{"compound": "ordered Hf0.5Ti0.5O2", "space_group": "Cm", "system": "+2% uniaxial strain along [010]", "method": "DFT-r2SCAN", "remark": "doubtful", "directional harmonic mean hole mass ⟨1/mh*⟩⁻¹ [m₀]": 8.201}
{"compound": "BiSbSe3", "system": "two-dimensional crystal", "method": "GLLB-SC", "directional harmonic mean hole mass ⟨1/mh*⟩⁻¹ [m₀]": 0.632}
{"compound": "Li2SnWO6", "space_group": "P4/m", "method": "DFT-PBEsol", "remark": "doubtful", "directional harmonic mean hole mass ⟨1/mh*⟩⁻¹ [m₀]": 1.695}
{"compound": "Al7Ga2P3As6", "space_group": "Cm", "system": "-4.5% uniaxial strain along [100]", "method": "DFT (LDA)", "directional harmonic mean hole mass ⟨1/mh*⟩⁻¹ [m₀]": 0.231}
{"compound": "ordered Hf0.5Zr0.5O2", "space_group": "P-4m2", "method": "DFT-PBEsol", "remark": "doubtful", "directional harmonic mean hole mass ⟨1/mh*⟩⁻¹ [m₀]": 1.661}
{"compound": "clinopyroxene magnesium metagermanate", "space_group": "C2/c", "system": "at 4.5 GPa", "method": "rev-vdW-DF2", "directional harmonic mean hole mass ⟨1/mh*⟩⁻¹ [m₀]": 2.012}
{"compound": "GaAl5P3As3", "space_group": "Cm", "method": "DFT-PBE", "directional harmonic mean hole mass ⟨1/mh*⟩⁻¹ [m₀]": 0.261}
{"compound": "Si2GeO6", "space_group": "C222", "system": "+1% biaxial strain in the (100) plane", "method": "PBE+D3(BJ)", "remark": "doubtful", "directional harmonic mean hole mass ⟨1/mh*⟩⁻¹ [m₀]": 2.843}
{"compound": "HfSSe", "system": "two-dimensional crystal, +0.8% uniaxial strain along a shortest lattice vector", "method": "DFT-PBE", "directional harmonic mean hole mass ⟨1/mh*⟩⁻¹ [m₀]": 0.198, "E_strained − E_unstrained [meV atom⁻¹]": 0.581, "uniaxial membrane stress (negative in compression) [N/m]": 0.583}
{"compound": "ordered Si0.5Sn0.5", "space_group": "P3m1", "system": "-1.5% biaxial strain in the (0001) plane", "method": "DFT (LDA)", "directional harmonic mean hole mass ⟨1/mh*⟩⁻¹ [m₀]": 0.155, "E_strained − E_unstrained [meV atom⁻¹]": 5.968, "average in-plane stress (tensile positive) [GPa]": -2.533}
{"compound": "ordered GaSe0.75S0.25", "space_group": "Cm", "method": "DFT (LDA)", "directional harmonic mean hole mass ⟨1/mh*⟩⁻¹ [m₀]": 0.241}
{"compound": "YScAlN3", "space_group": "P3m1", "method": "DFT-r2SCAN", "directional harmonic mean hole mass ⟨1/mh*⟩⁻¹ [m₀]": 0.436, "Hill shear modulus [GPa]": 120.4, "E_Hill [GPa]": 302.1, "elastic stiffness constant C11 [GPa]": 374.3, "elastic stiffness constant C12 [GPa]": 137.5}